Computed values

According to r2SCAN+rVV10, CsCuTeSe2 [C2/c] has a calculated band gap of 0.38 eV.
At the r2SCAN level, the Ba-Pt-Al-Sn compound BaPt2Al4Sn [P4mm, #99] shows a top edge of the filled d states of -2.36 eV.
According to r2SCAN+D4, N2S3ClF [P21, #4] has a formation energy of -0.08 eV per atom.
According to r2SCAN, the Mn-Ni-Cu-Ga compound Mn3Ni8Cu2Ga3 [P4/mmm, #123] has a largest atomic moment of 3.65 μB, a magnetisation of 0.90 T, a size of the spin polarisation at Fermi level of 4 % and a lead of parallel spins over the best other order of 48.9 meV per magnetic atom.